{"compound": "diffusion of subsurface F toward the Si-terminated C54-TiSi2(111) surface", "system": "axes a < b < c, the most weakly bound atom of an adsorbed layer of 4.4 F atoms/nm² (3 per cell), with the others left on the surface, from its most stable site 2.15 to 4.3 Å deep to that up to 2.15 Å deep", "method": "r2SCAN+rVV10 on rescaled rev-vdW-DF2 geometries", "remark": "not checked against measurements; the clean surface is partly reconstructed; a lower route may have been missed", "overall ΔE‡ (no ZPE correction) [eV]": 0.38}
{"compound": "second transition state in the aqueous oxidation of the Si-Si bond of SiH2(OH)-Si(SiH3)3 (a cluster model of silicon) by H2O2", "system": "3 further explicit waters, etchant at 1 mol/L, multistep oxidation; at this point: 2 H transfers", "method": "B3LYP-D4/C-PCM", "Si–Si(leaving group) distance [Å]": 2.393, "imaginary frequency magnitude [cm^-1]": 440}
{"compound": "Si-terminated tetragonal WSi2(112) with Cl substituted for one first-layer Si atom", "system": "optimized geometry has Cl off its nominal site", "method": "BEEF-vdW on rescaled rev-vdW-DF2 geometries", "remark": "the same calculation in rev-vdW-DF2 missed its lab check on pure metals; metastable, as the impurity lies lower away from the site", "substitutional formation energy E_f (μ_Cl from gaseous HCl minus 1/2 H2, μ_Si from bulk solid Si) [eV]": -0.40, "ΔE_seg (this site minus the equivalent site at 4.4 Å depth) [eV]": -4.68}
{"compound": "hydroxyl-covered monoclinic HfO2(-111) with OH densities of 2.3 nm⁻² (terminal) and 2.3 nm⁻² (bridging)", "system": "C atom (in C4H12HfN2; bonded to 3 H and N; one of 4 alike) of the adsorbed product of the step O-H* + O-Hf(NMe2)3* → (O)2Hf(NMe2)2* + HNMe2 (earlier: Hf(NMe2)4 binds at O-H and loses NMe2 as HNMe2), surface concentration Γ = 0.76 nm⁻²", "method": "r2SCAN ΔSCF on r2SCAN+rVV10 geometries", "remark": "its lab check passed, but had no case like this; the product may have lower forms", "C 1s core ionization energy (relative to the vacuum level of the surface with no adsorbate, calibrated using one experimental peak) [eV]": 290.46}
{"compound": "low-density non-crystalline InGaZnO4 (mass density 4.75 g/cm³)", "system": "O atom (bonded to 2 Ga and 1 Zn; 3.02 Å from the defect) at an O vacancy holding two H (charge +2; as one H on metal and a hydroxyl; the missing O was bonded to 1 In and 3 Zn; nearest metals Zn at 1.9 Å, In at 1.9 Å, Zn at 2.0 Å, Zn at 3.1 Å and Zn at 3.2 Å)", "method": "DFT (r2SCAN)", "remark": "not checked against measurements; a learned potential made the glass; without the cell's charged background, about 0.2 eV higher per unit of positive charge; with the core hole its sign may differ", "O 1s XPS binding energy shift (initial-state approximation) referenced to the mean of all O sites in the defect-free film [eV]": 0.17, "initial-state O 1s core-level shift (CLS) from the same atom's binding energy in the pristine structure [eV]": 0.15}
{"compound": "α-cristobalite SiO2(101) with 4.9 F per nm²", "system": "etch step (*O)2SiF2 + CF4(g) → (*O)SiF3 + *OCF3 (CF4 breaking the Si-O back bond; once the site has reacted with 1 HF), 1.63 nm² cell", "method": "transition-state theory on HSE06-D3(BJ)//r2SCAN+rVV10 with a ωB97M-V cluster correction", "remark": "r2SCAN+rVV10 missed its lab check on barriers", "base-10 logarithm of the reaction rate in s⁻¹ per unoccupied site, starting from the gaseous reactant at 1 Torr and 25 °C": -56.0, "base-10 logarithm of the reaction rate in s⁻¹ per unoccupied site, starting from the gaseous reactant at 1 Torr and 250 °C": -31.3, "base-10 logarithm of the reaction rate in s⁻¹ per unoccupied site, starting from the gaseous reactant at 1 Torr and 600 °C": -17.9, "log10 of the forward rate constant (s⁻¹) at 25 °C, starting from the adsorbed reactant": -48.0, "log10 of the forward rate constant (s⁻¹) at 250 °C, starting from the adsorbed reactant": -22.5}
{"compound": "Cu adatom on pseudomorphic 2 ML Ag/W(110)", "method": "transition-state theory on RPBE with r2SCAN+rVV10's prefactor", "remark": "not checked against measurements; the added element's arrangement is assumed", "adatom hop rate per path along the easy diffusion direction at 25 °C [s⁻¹]": 2.2e+09, "adatom hop rate per path along the easy diffusion direction at 100 °C [s⁻¹]": 9.3e+09, "adatom hop rate per path along the easy diffusion direction at 250 °C [s⁻¹]": 4.9e+10, "adatom hop rate per path along the easy diffusion direction at 400 °C [s⁻¹]": 1.2e+11}
{"compound": "gas-phase ligand exchange Ru(EtCp)(dmpd) + Al(CH3)3 → Ru(EtCp)(CH3) + Al(dmpd)(CH3)2", "system": "dmpd: 2,4-dimethylpentadienyl", "method": "PBE0-D3(BJ)//ωB97X-D3(BJ)", "remark": "not checked against measurements", "ΔrH(298 K) [kJ mol⁻¹]": 265.2}